DFT results

## TiN on nitride planes Al·Al·Al·Al·Al·Al·Al·Al·Al·Al·Al·Al·Al·Ga on GaN at +0% strain, In in channel plane 3
PBE results
remark: planes in order from the GaN
sheet density: 31.0 10¹²/cm²
mean barrier height: 1.76 eV
least buckling of a nitride plane: 0.57 Å
depth of the electron gas: 5.76 Å
subband splitting: 0.974 eV

## TiC-gated AlN/GaN under −2.4% strain with a 12 ML barrier and In incorporated in channel monolayer 3
PBEsol results
remark: planes in order from the GaN
sheet density: 14.1 10¹²/cm²
least buckling of a nitride plane: 0.60 Å
depth of the electron gas: 5.79 Å
subband splitting: 1.16 eV

## Zr on nitride planes Al·Al·Al·Al·Al·Al·Al·Ga·Ga·Ga on GaN at −2.4% strain, In in channel plane 3
LDA results
remark: planes in order from the GaN
sheet density: 17.5 10¹²/cm²
mean barrier height: 1.84 eV
least buckling of a nitride plane: 0.59 Å
depth of the electron gas: 5.64 Å
subband splitting: 1.21 eV

## HfN on nitride planes Al·Al·Al·Al·Al·Al·Al·Al·Al·Al·Al·Al·Al·Al on GaN at −2.4% strain, In in channel plane 4
PBE results
remark: planes in order from the GaN
sheet density: 39.1 10¹²/cm²
mean barrier height: 1.46 eV
least buckling of a nitride plane: 0.60 Å
depth of the electron gas: 8.00 Å
subband splitting: 1.14 eV

## −2.4%-strained heterostructure on GaN with the barrier sequence (AlN)_10(GaN)_1, a top contact of NbC and In incorporated in channel plane 3
PBE results
remark: planes in order from the GaN
sheet density: 16.7 10¹²/cm²
mean barrier height: 2.22 eV
least buckling of a nitride plane: 0.61 Å
depth of the electron gas: 5.99 Å
subband splitting: 1.16 eV

## TaC-gated AlN/GaN under −2% strain with a 12 ML barrier and In incorporated in channel monolayer 2
PBE results
remark: planes in order from the GaN
sheet density: 21.2 10¹²/cm²
mean barrier height: 2.12 eV
least buckling of a nitride plane: 0.60 Å
depth of the electron gas: 3.79 Å
subband splitting: 1.01 eV

## NbN on nitride planes Al·Al·Al·Al·Ga·Al·Ga·Al·Ga·Al on GaN at +0% strain, In in channel plane 2
LDA results
remark: planes in order from the GaN
sheet density: 12.9 10¹²/cm²
least buckling of a nitride plane: 0.54 Å
depth of the electron gas: 3.52 Å
subband splitting: 0.816 eV

## MoN on nitride planes Al·Al·Al·Al·Al·Al·Al on GaN at −2.4% strain, In in channel plane 3
PBE results
remark: planes in order from the GaN
sheet density: 21.8 10¹²/cm²
least buckling of a nitride plane: 0.61 Å
depth of the electron gas: 5.97 Å
subband splitting: 1.17 eV

## Sc-capped stack of 14 AlN planes on GaN (strain +0.5%, channel plane no. 3 containing In)
PBE results
remark: planes in order from the GaN
sheet density: 44.9 10¹²/cm²
mean barrier height: 1.23 eV
least buckling of a nitride plane: 0.56 Å
depth of the electron gas: 5.61 Å
subband splitting: 0.965 eV

## Hf/(AlN)_12/GaN (ε = +0%, In in channel layer 4)
LDA results
remark: planes in order from the GaN
sheet density: 51.1 10¹²/cm²
mean barrier height: 1.19 eV
least buckling of a nitride plane: 0.53 Å
depth of the electron gas: 7.10 Å
subband splitting: 0.963 eV